cubic In2O3, vacancy on the In sublattice (VIn), charge +2, spin 3/2, on the In site with 6 O at a mean 2.19 Å, about C2 symmetry, nucleus: In with 5 O at 2.10 to 2.19 Å, 4.57 Å from the atom with the most spin, mean of 2 alike / DD-PBE0 on HSE06 geometries (remark: a lower, rearranged state exists; the state is in doubt; the ground state is unsure; the isotropic part lacks core polarization) / ¹¹⁵In isotropic hyperfine constant -9.67 MHz / ¹¹⁵In dipolar hyperfine coupling T (A∥ = A_iso + 2T) 0.28 MHz